Computed values

Calculations on a Se-for-Sb substitution (Se_Sb) in cubic Al8SbAs7 [F-43m] (atomically ordered alloy) with DD-RSH-CAM yield a dNN(Se–Al) at q = +1 of 2.53 angstrom and a distance of the Se atom from the lattice site, charge +1 of 0.01 angstrom.